Calculated properties

α-Al2O3 (space group R-3c), Os on Al's site, charge -1, atom: Al with 6 O at 1.79 to 2.01 Å, 3.3 Å from the defect; HSE06 ΔSCF on r2SCAN geometries (remark: such values missed their lab check, which had only other elements); core-level Al 2p binding-energy shift (relative to the perfect crystal): -0.54 eV
Al₂O₃/GaN(0001) stack, Al atom (bonded to 5 O at 1.81 to 1.91 Å; 2.1 Å from the defect's centre; 1.8 Å into the amorphous Al2O3 from the interface at the Ga face (0001) of GaN) at an O vacancy (charge 0; 0.8 Å into the amorphous Al2O3 from the interface at the Ga face (0001) of GaN) in a stack; HSE06 ΔSCF (remark: atoms' shifts narrowly missed their lab check; one small model of the interface; the glass has partly ordered; the frozen core made Al's shifts 12% off in test molecules); core-level Al 2p binding-energy shift (relative to the same atom without the defect): 0.11 eV
amorphous Al2O3 on SnO(001), Al atom (bonded to 4 O at 1.70 to 1.86 Å; 1.6 Å into the amorphous Al2O3 from the interface) in a stack; HSE06 ΔSCF on HSE06+D3(BJ) geometries (remark: atoms' shifts narrowly missed their lab check; one small model of the interface; the frozen core made Al's shifts 12% off in test molecules); core-level Al 2p binding-energy shift (relative to the mean line inside the amorphous Al2O3): -0.23 eV
a-Al₂O₃/a-InGaZnO₄ stack, Al atom (bonded to 4 O at 1.78 to 1.83 Å; 2.2 Å from the defect's centre; 1.2 Å into the amorphous Al2O3 from the interface) at an O vacancy (charge +2; 0.4 Å into the amorphous Al2O3 from the interface) in a stack; r2SCAN ΔSCF on HSE06 geometries (remark: atoms' shifts narrowly missed their lab check; one small model of the interface; includes a wider rearrangement of the stack; atoms move off their sites; the frozen core made Al's shifts 12% off in test molecules); core-level Al 2p binding-energy shift (relative to the same atom without the defect): 0.44 eV